DFT results

Crystal	Space group	Case	Functional	Remark	Average DOS within approximately ±0.2 eV of the Fermi level [states/eV per atom]
Ag3In	C2/m	(100) surface, 10.1 Å film	optB88-vdW	doubtful	0.287
CoNi2Al3 (10-10)	P-3m1	14.0 Å thick film	r2SCAN	-	0.594
Al2CS (11-20)	R3m	10.2 Å thick film	PBEsol	-	0.251
beta1-NiZn	P4/mmm	(110) surface, 7.5 Å film	PBE	-	0.491
HfZr (11-20)	P-6m2	6.4 Å thick film	PBE	doubtful	1.110
rock-salt NiO (110)	-	7.2 Å thick film	optB86b-vdW	doubtful	1.010
MoB4	Immm	(110) surface, 12.6 Å film	PBEsol	-	0.205
1T-TiSe2	-	two-dimensional (2D) nanosheet, 3-layer slab	PBEsol	-	0.303
LaNi2Si	R-3m	(11-20) surface, 8.0 Å film	PBEsol	-	0.806
MgAl2 (0001)	P-3m1	7.2 Å thick film	PBE	-	0.612
PdSe2	Pa-3	(100) surface, 15.8 Å film	PBEsol	-	0.561
Mo3WSi8 (010)	Immm	3.9 Å thick film	rSCAN	-	1.072